## non-crystalline Al2O3 layer over a non-crystalline SiO2 underlayer, O atom (bonded to 3 Al at 1.75 to 1.82 Å; 3.5 Å from the defect's centre; 3.4 Å into the amorphous Al2O3 from the interface) at an O vacancy with added 2 H (charge +2; 0.4 Å into the amorphous Al2O3 from the interface) in a stack
HSE06 ΔSCF results
remark: atoms' shifts narrowly missed their lab check; one small model of the interface; includes a wider rearrangement of the stack
core-level O 1s binding-energy shift (relative to the mean line inside the amorphous Al2O3 without the defect): 1.93 eV

## a 6-atom Nb cluster on hydroxylated monoclinic HfO2(-111), with 2.3 terminal OH and 2.3 bridging OH per nm², unreacted with the surface
rev-vdW-DF2 results
remark: the same calculation in r2SCAN+rVV10 missed its lab check; rests on an intact structure that is metastable against reacting with the surface; the flat form isn't level
energy of the heaped or upright form less the flat-lying form: -1.34 eV

## wurtzite AlN [P6_3mc, no. 186], Li_Al–Mg_Al pair, charge -1, spin 1, about Cs symmetry, nucleus: N with 2 Al at 1.85 Å, 1 Mg at 2.02 Å and 1 Li at 2.15 Å, with the most spin
HSE06 results
net p spin on the atom (in its PAW sphere): 0.502 electrons

## gaseous Ta(NtBu)Cl3, name: (tert-butylimido)trichlorotantalum
binary-encounter-Bethe (BEB) theory on G0W0 levels//ωB97X-D3(BJ) results
remark: not checked against measurements
electron-impact ionization rate coefficient (Maxwellian electrons, kT = 2 eV): 5.1e-16 m³/s
electron-impact ionization rate coefficient (Maxwellian electrons, kT = 3 eV): 4.9e-15 m³/s
electron-impact ionization rate coefficient (Maxwellian electrons, kT = 5 eV): 3.5e-14 m³/s
electron-impact ionization rate coefficient (Maxwellian electrons, kT = 10 eV): 1.9e-13 m³/s

## aqueous HF plus H3O⁺ cleavage of the Si-O bond at SiF2-O in the strained SiO2 ring model SiF2O(SiH2O), 3 more waters included explicitly, 1 mol dm⁻³ etchant with its components already associated, proceeds associatively, not by the lowest path found
LC-ωPBE-D3(BJ)/SMD//B3LYP-D4 results
remark: this method missed its lab check; rough, as a constrained structure stands in for a saddle
Gibbs energy barrier at 25 °C (largest rise from the reactants or any minimum reached first): 36.1 kJ/mol

## bare TiN(100) surface, ordered monolayer of C6H6O (R-OH → RO* + ½ H2, R = phenyl), 4.48 × 10¹⁴ molecules/cm², 2 per cell
optB88-vdW on rev-vdW-DF2 geometries results
remark: this kind of calculation missed its lab check; such changes were mostly too negative; noisy by about 0.05 eV
change in work function on coating: 0.80 eV

## a-In–Ga–Zn–O with cation ratio In:Ga:Zn = 3:1:1, O atom (bonded to 2 In and 2 Zn; 3.20 Å from the defect) at interstitial H (charge -1; as a hydroxyl; nearest metals Zn at 2.5 Å, In at 2.6 Å, In at 2.6 Å, Ga at 2.6 Å and In at 2.9 Å)
r²SCAN results
remark: such values missed their lab check; a learned potential made the glass; metals trap two of the electrons, and in HSE06 such forms are almost never as stable as charge +1; includes a lasting rearrangement of the glass
quadrupole coupling C_Q of ¹⁷O: 2.67 MHz
field-gradient asymmetry η: 0.52

## SiHF2(ads) → SiF2(ads) + H(ads) on the Ir(100) surface
r²SCAN+rVV10//rev-vdW-DF2 results
remark: not checked against measurements
reaction energy (each species adsorbed separately): -1.44 eV

## [Ce(C6H5O7)(H2O)5]⁺(aq) = [Ce(C6H5O7)(OH)(H2O)4](aq) + H⁺(aq), ligand, in any protonation state: citrate
r²SCAN-D4/SMD//B3LYP-D4 with no outer waters and a literature proton hydration energy results
remark: the same calculation in ωB97M-V/SMD missed its lab check; the method's mean absolute error on like measurements is 4.0 log units
pKa at 25 °C: 2.8

## ZrO2(-111) (monoclinic, hydroxylated, bridging OH at 4.5 nm⁻²), C atom (bonded to 3 C and Ru; one of 2 alike) of intact adsorbed Ru(EtCp)2, areal coverage of 0.75 per square nanometer
HSE06 ΔSCF on r²SCAN+rVV10 geometries results
remark: its lab check passed, but had no case like this
core-level C 1s binding energy (from the vacuum level of the adsorbate-free surface, calibrated to one measured line): 289.69 eV

## gallium zinc oxide (amorphous, 2 Ga per 1 Zn), H atom (of a hydroxyl; nearest O at 0.968 and 2.49 Å; its O has Ga at 1.89 Å (which has 4 O), Zn at 2.07 Å (4 O)) at interstitial H (charge -1; as a hydroxyl; nearest metals Ga at 2.4 Å, Zn at 2.6 Å, Zn at 2.7 Å, Zn at 3.1 Å and Ga at 3.2 Å)
HSE06 on r²SCAN geometries results
remark: such values missed their lab check, which had only other elements; a learned potential made the glass; metals trap two of the electrons
quadrupole coupling C_Q of ²H: 0.295 MHz
field-gradient asymmetry η: 0.04

## reactant complex of the gas-phase reaction Hf(CH3O)3Cp + SiH(OSiH3)3 → HfH(CH3O)2Cp + Si(OCH3)(OSiH3)3, singlet; second reactant: a molecular model of a hydride; surface modeled: silica
ωB97X-D3(BJ) results
entropy at 298 K and 1 bar relative to the separated reactants: -239.0 J/(mol K)
Hf-O distance (additional bond between the two reactants): 2.27 Å
Hf-O Mayer bond order (additional bond between the two reactants): 0.32
total Hirshfeld charge on the first reactant's atoms: 0.20 e